{"formula": "YAsSe₄", "sg": "P-1", "xc": "r2SCAN+rVV10", "Bader partial charge averaged over Y sites [e]": 1.96, "Bader partial charge averaged over As sites [e]": 0.62, "Bader partial charge averaged over Se sites [e]": -0.64}
{"formula": "Ag₃IrI₂Cl₆", "sg": "C2/m", "xc": "r2SCAN+rVV10", "Bader partial charge averaged over Ag sites [e]": 0.58, "Bader partial charge averaged over Ir sites [e]": 1.17, "Bader partial charge averaged over I sites [e]": -0.13, "Bader partial charge averaged over Cl sites [e]": -0.44}
{"formula": "LaAcNi₂Sb₂", "sg": "P-3m1", "xc": "r2SCAN", "Bader partial charge averaged over La sites [e]": 1.54, "Bader partial charge averaged over Ac sites [e]": 1.68, "Bader partial charge averaged over Ni sites [e]": -0.56, "Bader partial charge averaged over Sb sites [e]": -1.05}
{"formula": "ZnIn₂Te₃Se", "sg": "P1", "xc": "r2SCAN+rVV10", "Bader partial charge averaged over Zn sites [e]": 0.63, "Bader partial charge averaged over In sites [e]": 0.88, "Bader partial charge averaged over Te sites [e]": -0.54, "Bader partial charge averaged over Se sites [e]": -0.78}
{"formula": "Y2Pd3Ge2", "sg": "C2/m", "xc": "r2SCAN", "Bader partial charge averaged over Y sites [e]": 1.70, "Bader partial charge averaged over Pd sites [e]": -0.78, "Bader partial charge averaged over Ge sites [e]": -0.54}
{"formula": "GaHfTa₂N₂", "sg": "P6₃/mmc", "xc": "r2SCAN", "Bader partial charge averaged over Ga sites [e]": -0.59, "Bader partial charge averaged over Hf sites [e]": 2.07, "Bader partial charge averaged over Ta sites [e]": 1.17, "Bader partial charge averaged over N sites [e]": -1.91}
{"formula": "ScPd₃Sn₂", "sg": "Cmmm", "xc": "r2SCAN", "Bader partial charge averaged over Sc sites [e]": 1.64, "Bader partial charge averaged over Pd sites [e]": -0.77, "Bader partial charge averaged over Sn sites [e]": 0.33}
{"formula": "Ti₆Nb₃Au", "sg": "P2₁/m", "xc": "r2SCAN", "Bader partial charge averaged over Ti sites [e]": 0.78, "Bader partial charge averaged over Nb sites [e]": -0.93, "Bader partial charge averaged over Au sites [e]": -1.91}
{"formula": "Fr₂KCrCl₆", "sg": "Fm-3m", "xc": "r2SCAN+U+rVV10", "Bader partial charge averaged over Fr sites [e]": 0.89, "Bader partial charge averaged over K sites [e]": 0.85, "Bader partial charge averaged over Cr sites [e]": 1.69, "Bader partial charge averaged over Cl sites [e]": -0.72}
{"formula": "FePaSi₂O₈", "sg": "I-4m2", "xc": "r2SCAN+U", "Bader partial charge averaged over Fe sites [e]": 2.05, "Bader partial charge averaged over Pa sites [e]": 3.13, "Bader partial charge averaged over Si sites [e]": 3.31, "Bader partial charge averaged over O sites [e]": -1.48}
{"formula": "Li6AlSb3", "sg": "P21/m", "xc": "r2SCAN", "Bader partial charge averaged over Li sites [e]": 0.88, "Bader partial charge averaged over Al sites [e]": 1.55, "Bader partial charge averaged over Sb sites [e]": -2.27}
{"formula": "Ba₂TaO₅", "sg": "Pnma", "xc": "r2SCAN", "Bader partial charge averaged over Ba sites [e]": 1.61, "Bader partial charge averaged over Ta sites [e]": 2.88, "Bader partial charge averaged over O sites [e]": -1.22}